Simulation summary

LaRu2Ga5 (Immm) by DFT (r2SCAN) => hyperbolic spectral bandwidth Δ(ħω) 0.00 eV, mean ε2 over 800–2500 nm (interband only, no Drude term) 39
Sr3Ag4Si4 (Immm, No. 71) by DFT (r2SCAN) => hyperbolic spectral bandwidth Δ(ħω) 0.00 eV, mean ε2 over 800–2500 nm (interband only, no Drude term) 22
TiVWMo3 (P21/m, No. 11) by DFT (r2SCAN) => hyperbolic spectral bandwidth Δ(ħω) 0.00 eV, mean ε2 over 800–2500 nm (interband only, no Drude term) 55
Ni7GaP2 (I4/mmm, No. 139) by DFT (r2SCAN) => hyperbolic spectral bandwidth Δ(ħω) 0.00 eV, mean ε2 over 800–2500 nm (interband only, no Drude term) 44
Ca8ZnGa2 (C2/m, No. 12) by DFT (r2SCAN) => hyperbolic spectral bandwidth Δ(ħω) 0.00 eV, mean ε2 over 800–2500 nm (interband only, no Drude term) 35
Mg5NiAg6 (Immm, No. 71) by DFT (r2SCAN) => hyperbolic spectral bandwidth Δ(ħω) 0.00 eV, mean ε2 over 800–2500 nm (interband only, no Drude term) 35
NbV2Rh3 (P4/mmm, No. 123) by DFT (r2SCAN) => hyperbolic spectral bandwidth Δ(ħω) 0.00 eV, mean ε2 over 800–2500 nm (interband only, no Drude term) 46
SmCuSi (P63/mmc) by DFT (r2SCAN) => hyperbolic spectral bandwidth Δ(ħω) 0.11 eV, mean ε2 over 800–2500 nm (interband only, no Drude term) 32
LaSc2Au3 (P4/mmm) by DFT (r2SCAN) => hyperbolic spectral bandwidth Δ(ħω) 0.00 eV, mean ε2 over 800–2500 nm (interband only, no Drude term) 33
Y3Cu2Al4 (C2/m, No. 12) by DFT (r2SCAN) => hyperbolic spectral bandwidth Δ(ħω) 0.00 eV, mean ε2 over 800–2500 nm (interband only, no Drude term) 37
Hf4IrPt3 (Pmm2) by DFT (r2SCAN) => hyperbolic spectral bandwidth Δ(ħω) 0.00 eV, mean ε2 over 800–2500 nm (interband only, no Drude term) 43
BaSc4S6 (Cmcm, No. 63) by DFT (r2SCAN) => hyperbolic spectral bandwidth Δ(ħω) 0.35 eV, mean ε2 over 800–2500 nm (interband only, no Drude term) 7.4
La3Mg4Pt4 (Immm, No. 71) by DFT (r2SCAN) => hyperbolic spectral bandwidth Δ(ħω) 0.00 eV, mean ε2 over 800–2500 nm (interband only, no Drude term) 44
Sr2Ir4SbAs3 (P-4m2, No. 115) by DFT (r2SCAN) => hyperbolic spectral bandwidth Δ(ħω) 0.00 eV, mean ε2 over 800–2500 nm (interband only, no Drude term) 30
MoNiIr (Imm2) by DFT (r2SCAN) => hyperbolic spectral bandwidth Δ(ħω) 0.00 eV, mean ε2 over 800–2500 nm (interband only, no Drude term) 50
SrAg3Ga9 (C2/m) by DFT (r2SCAN) => hyperbolic spectral bandwidth Δ(ħω) 0.00 eV, mean ε2 over 800–2500 nm (interband only, no Drude term) 80
Ca2GaSi (Amm2, No. 38) by DFT (r2SCAN) => hyperbolic spectral bandwidth Δ(ħω) 0.38 eV, mean ε2 over 800–2500 nm (interband only, no Drude term) 7.1
Zr3IrN (Cmcm, No. 63) by DFT (r2SCAN) => hyperbolic spectral bandwidth Δ(ħω) 0.00 eV, mean ε2 over 800–2500 nm (interband only, no Drude term) 36
Y2Mg3Cu2 (C2/m, No. 12) by DFT (r2SCAN) => hyperbolic spectral bandwidth Δ(ħω) 0.00 eV, mean ε2 over 800–2500 nm (interband only, no Drude term) 42
CoPt2Te6 (P-31m, No. 162) by r²SCAN+rVV10 => hyperbolic spectral bandwidth Δ(ħω) 0.00 eV, mean ε2 over 800–2500 nm (interband only, no Drude term) 30
Mg2PtZn (I-4m2, No. 119) by DFT (r2SCAN) => hyperbolic spectral bandwidth Δ(ħω) 0.00 eV, mean ε2 over 800–2500 nm (interband only, no Drude term) 18
CdBi2 (Pnnm, No. 58) by r²SCAN+rVV10 => hyperbolic spectral bandwidth Δ(ħω) 0.00 eV, mean ε2 over 800–2500 nm (interband only, no Drude term) 35
RuCuAl (Cmmm, No. 65) by DFT (r2SCAN) => hyperbolic spectral bandwidth Δ(ħω) 0.00 eV, mean ε2 over 800–2500 nm (interband only, no Drude term) 31
CaPd4 (Imma, No. 74) by DFT (r2SCAN) => hyperbolic spectral bandwidth Δ(ħω) 0.00 eV, mean ε2 over 800–2500 nm (interband only, no Drude term) 37